DFT results

With PET-MAD-S 1.6 (machine-learned potential), we obtain for YZrSe3 in P21/m a lowest optical phonon at the zone centre (negative if imaginary) of 69.93 cm⁻¹.
Calculations on Na2IrO4 in C2/m with MACE-MPA-0 (machine-learned potential) yield a lowest optical phonon at the zone centre (negative if imaginary) of 92.78 cm⁻¹.
Calculations on orthorhombic Ni₂CuAl in Pmmm with PET-OMat-S (machine-learned potential) yield a lowest optical phonon at the zone centre (negative if imaginary) of 172.3 cm⁻¹.
Calculations on tetragonal HfTiN₂ in I4₁/amd with PET-OMat-S (machine-learned potential) yield a lowest optical phonon at the zone centre (negative if imaginary) of 108.9 cm⁻¹.
Calculations on tetragonal Rh₈Ni in I4/mmm with MACE-MPA-0 (machine-learned potential) yield a lowest optical phonon at the zone centre (negative if imaginary) of 127.8 cm⁻¹.
With MACE-MPA-0 (machine-learned potential), we obtain for Hf3NbCN2 in I4mm a lowest optical phonon at the zone centre (negative if imaginary) of 110.7 cm⁻¹.
With MACE-MPA-0 (machine-learned potential), we obtain for hexagonal La₃CoGa₃Ge₂ in P6̄2m a lowest optical phonon at the zone centre (negative if imaginary) of 54.82 cm⁻¹.
With DFT (PBEsol), we obtain for rhombohedral Sc₄AgCu₂Ga in R3̄m a lowest optical phonon at the zone centre (negative if imaginary) of 73.52 cm⁻¹.
Calculations on AgSnCrSe3 in Cmcm with PET-OMat-S (machine-learned potential) yield a lowest optical phonon at the zone centre (negative if imaginary) of 27.78 cm⁻¹.
Calculations on hexagonal Zr₄GaSnC₂ in P6̄m2 with DFT (PBEsol) yield a lowest optical phonon at the zone centre (negative if imaginary) of 69.78 cm⁻¹.
Calculations on tetragonal Pt₅PdZn₄ in P4/mmm with PET-OMat-S (machine-learned potential) yield a lowest optical phonon at the zone centre (negative if imaginary) of 38.32 cm⁻¹.
Calculations on Ag7Cu3 in Amm2 with PET-OMAD-S (machine-learned potential) yield a lowest optical phonon at the zone centre (negative if imaginary) of 73.85 cm⁻¹.